| compound | symmetry | system | theory | net magnetic moment μ [μ_B/atom] | expt. |
|---|---|---|---|---|---|
| Mo3Te8V | P-6m2, #187 | +3% biaxial strain in the (0001) plane, other dimensions held | LDA | 0.07 | - |
| Ni3Pt | Cmmm, #65 | - | SCAN | 0.73 | Ni0.75Pt0.25 (alloy): saturation moment per atom = 0.44 μB |